Task: estimate the DFT (r2SCAN) result for interstitial O near the interface of SiO2 on the polar faces of Al0.25Ga0.75N (0.4 Å into the amorphous SiO2 from interface 2, the N face, (000-1), of Al0.25Ga0.75N against SiO2, bonded to 1 N + 1 Si at charge +1, bonded to 1 Al + 1 Ga + 1 Si at charge -2) (remark: one site in one model; not converged with the cell's size; the same calculation in HSE06 missed its lab check).
Answer: (0/-2) charge transition level above the VBM of Al0.25Ga0.75N 2.46 eV

Q: What does HSE06-D3//r2SCAN+rVV10 give for SiHMe3 adsorbed on aminated monoclinic HfO2(001), with 3.8 bridging NH2 and 3.8 bridging OH per nm² (coverage 0.95 per nm², intact) (remark: not checked against measurements; the surface is metastable, as it has a lower form)?
A: The adsorption energy (negative if bound) is -0.72 eV.

Task: estimate the RPBE ΔSCF on r2SCAN+rVV10 geometries result for a C atom (bonded to 2 H and 2 C) of intact adsorbed CpH on Rh(111) (clean surface) (coverage 1.01 per nm²) (remark: not checked against measurements).
Answer: core-level C 1s binding-energy shift (relative to C bonded to 2 H and 2 C in gaseous CpH, after adding the adsorbate-free surface's work function) -1.71 eV

Q: What does r2SCAN on HSE06 geometries give for Be replacing Al neighboring Hf replacing Al in wurtzite AlN [P6_3mc] (charge -1, spin 1/2, about C1 symmetry, nucleus: Al with 4 N at 1.88 to 1.92 Å, 3.0 Å from the atom with the most spin) (remark: the isotropic part lacks core polarization)?
A: The ²⁷Al Fermi contact coupling A_iso is 4.06 MHz and the b(²⁷Al) = (A∥ − A_iso)/2 is 6.42 MHz.

Q: What does r2SCAN (VASP) give for substitutional Hf on the Si site at the I3 (T2) (0001) stacking fault in hexagonal Si [P6_3/mmc] (charge 0) (remark: not checked against measurements; a lower structure may be missing)?
A: The E_seg at the site nearest the fault plane, negative for binding is 0.322 eV, the ΔE_seg (most favorable site near the fault, negative = segregation favored) is -0.030 eV and the change in fault energy per 1% of sites, estimated for a dilute random solid solution is 13.8 mJ/m².

Task: estimate the DFT (PBEsol) result for the band of the Si-O stretch of OH bonded to Si (mixed with the motion of the slab's own bonds; one mode per cell) at the reacting site before the step O-HfCl3* + H → O-HfCl2* + HCl (earlier: HfCl4 binds at O-H and loses Cl as HCl) on α-cristobalite SiO2(101) with 4.9 single silanols per nm² (1.6 nm² cell) (remark: such values missed their lab check in r2SCAN+rVV10).
Answer: harmonic frequency 908 1/cm

Task: estimate the DFT (r2SCAN) result for an In atom (neighbours O at 2.06, 2.07, 2.20 and 2.24 Å; nearest metal In at 2.98 Å; 1.99 Å from the defect) at an O vacancy holding one H (charge 0; as H on metal; the missing O was bonded to 4 In; nearest metals In at 1.9 Å, In at 2.0 Å, In at 2.5 Å, In at 2.9 Å and In at 4.1 Å) in amorphous mixed oxide of indium, gallium and zinc in the atomic proportions 10:1:1 (remark: a learned potential made the glass; it may ionize in a larger cell; this form is never the stable one in HSE06).
Answer: l = 0 component of the spin population in the atom's PAW augmentation sphere 0.053 electrons, spin-up minus spin-down p occupancy of the atom's PAW sphere 0.041 electrons and nd↑ − nd↓ in the atom's PAW sphere 0.008 electrons

Task: estimate the PBEsol on HSE06 geometries result for As replacing N neighboring P replacing N in alpha-GaN (charge +1, spin 1/2, about C1 symmetry, nucleus: P with 4 Ga at 2.23 to 2.28 Å, part of the defect, 3.0 Å from the atom with the most spin).
Answer: ∫(ρ↑ − ρ↓) dV over the atom's Voronoi cell 0.226 electrons

Task: estimate the DFT (r2SCAN) result for C in an interstitial position in cubic Au [Fm-3m] (most stable site, C next to 4 Au) (remark: rough, from a coarse k-mesh).
Answer: relaxation volume ΔV_rel 11.6 Å^3

Q: What does RPBE//r2SCAN+rVV10 give for initially bare 4H-SiC(11-20), after adsorbing 3.7 Cl per nm² (1.07 nm² cell) (remark: r2SCAN+rVV10 missed its lab check on level shifts)?
A: The shift of the vacuum level from the unmodified surface, relative to the potential deep in the slab is 0.56 eV.

Task: estimate the LAK on r2SCAN geometries result for an In atom (bonded to 5 O; 3.81 Å from the defect) at interstitial H (charge -1; as a hydroxyl; nearest metals In at 2.6 Å, In at 2.6 Å, In at 2.7 Å, Ga at 3.1 Å and In at 3.1 Å) in amorphous mixed oxide of indium, gallium and zinc in the atomic proportions 4:1:1 (remark: such values missed their lab check, which had only other elements; a learned potential made the glass; metals trap two of the electrons, and in HSE06 such forms are almost never as stable as charge +1; includes a lasting rearrangement of the glass).
Answer: ¹¹⁵In NMR quadrupolar coupling parameter C_Q 285 MHz

Q: What does DFT (r2SCAN) give for a Ga atom (bonded to 4 O at 1.82 to 1.88 Å) (the 2nd highest in coupling of 3 such) in amorphous GaZnO_x (Ga/Zn = 1/1) (defect-free, quenched sample 5) (remark: such values missed their lab check; a learned potential made the glass)?
A: The ⁷¹Ga quadrupole coupling C_Q (eQV_zz/h) is 8.2 MHz and the ηQ is 0.58.

Task: estimate the rev-vdW-DF2 result for an ordered monolayer of the carboxylic acid C7H6O2 (R-COOH → RCOO* + H*, R = phenyl, H* on a surface anion) on adsorbate-free monoclinic ZrO2(001) surface (remark: not checked against measurements; the surface may rebuild to a lower form; a small difference, which magnifies errors; at one density or more, includes a rearrangement of the surface).
Answer: ΔE per added molecule (2.48 → 3.73 molecules/nm², ΔE < 0 favorable) -2.3 eV

Q: What does hybrid DFT (HSE06) give for tetragonal (P42/nmc) ZrO2 with Ba on 3.12% of the cation sites and Mo on 3.12% of the cation sites (stress-free, one quasi-random Zr30BaMoO64 cell) (remark: the same calculation in r2SCAN+rVV10 missed its lab check)?
A: The mean static dielectric constant at fixed strain is 45.6, the smallest principal static relative permittivity, strain-clamped is 20.9, the ε2^S (static, ε1^S ≤ ε2^S ≤ ε3^S, principal values) is 55.1 and the largest principal static dielectric constant at fixed strain is 60.8.

Q: What does HSE06 on r2SCAN geometries give for a Zn atom (neighbours O at 1.97, 2.10, 2.12 and 2.14 Å; H at 1.65 Å; nearest metal Zn at 2.67 Å; 1.65 Å from the defect) at an O vacancy holding one H (charge -1; as H on metal; the missing O was bonded to 1 In and 3 Zn; nearest metals In at 1.6 Å, Zn at 2.0 Å, Zn at 2.0 Å, Zn at 2.2 Å and Zn at 3.1 Å) in amorphous In-Ga-Zn oxide (In:Ga:Zn = 2:1:3) (remark: such values missed their lab check; a learned potential made the glass; it may ionize in a larger cell; metals trap two of the electrons, and in HSE06 such forms are almost never as stable as charge +1)?
A: The ⁶⁷Zn quadrupolar coupling constant C_Q is -24.2 MHz and the ηQ is 0.65.

Q: What does DFT (r2SCAN) give for a Zn atom (bonded to 4 O; 3.58 Å from the defect) at an O vacancy holding one H (charge -1; as H on metal; the missing O was bonded to 1 In and 3 Zn; nearest metals Zn at 1.7 Å, Zn at 1.9 Å, Zn at 2.0 Å, In at 2.4 Å and Zn at 3.6 Å) in amorphous mixed oxide of indium, gallium and zinc in the atomic proportions 1:1:4 (remark: not checked against measurements; a learned potential made the glass; it may ionize in a larger cell; metals trap two of the electrons, and in HSE06 such forms are almost never as stable as charge +1; includes a lasting rearrangement of the glass; without the cell's charged background, about 0.2 eV higher per unit of positive charge; with the core hole its sign may differ)?
A: The initial-state zinc 1s core-electron binding energy minus its mean value in the film without defects is -0.30 eV and the initial-state ΔBE(Zn 1s) vs. the same atom without the defect is -0.69 eV.